Calculated properties

monoclinic HfO$_2$ (P2$_1$/c), C dopant on an O site adjacent to a H interstitial, on O bonded to 3 Hf at 2.08 Å on average, magnetization 1 μB per cell at charge +2 and 0 μB per cell at charge +1
functional: r2SCAN + one-dimensional multiphonon theory with HSE06 coupling
remark: it has rearranged away from the named sites; one charge is never the lowest (negative U); other routes probably dominate; such values missed their lab check badly, and real capture can be far faster
σ$_n$ (direct multiphonon, 300 K, q = +2): 2.6e-21 cm²

4H-SiC (P6$_3$mc), Ag dopant on a Si site, at the h site of Si, total magnetic moment 3 μ_B for q = 0 and 2 μ_B for q = -1
functional: HSE06 + one-dimensional multiphonon theory
remark: the spin is unsure; other routes probably dominate; such values missed their lab check badly, and real capture can be far faster
σ$_p$(T = 300 K) for direct multiphonon capture of a hole at a defect of charge -1: 5.3e-23 cm²
σ$_p$(T = 150 K) for direct multiphonon capture of a hole at a defect of charge -1: 5.4e-23 cm²
σ$_p$(T = 450 K) for direct multiphonon capture of a hole at a defect of charge -1: 9.7e-23 cm²
direct multiphonon hole capture coefficient at 300 K for the defect in charge state -1: 4.8e-16 cm³/s
activation energy of the hole capture cross section near 300 K for charge state -1: 0.02 eV